{"compound": "CdAs2", "space_group": "#92", "system": "(0 0 1) face, 10.3 Å thick layer", "method": "DFT-LDA", "remark": "doubtful: it includes the strain energy of another functional's geometry", "surface energy σ [J/m^2]": 0.40}
{"compound": "CoAuS2", "space_group": "#166", "system": "(10-10) face, 5.7 Å thick layer", "method": "PBEsol+SOC", "surface energy σ [J/m^2]": 1.03}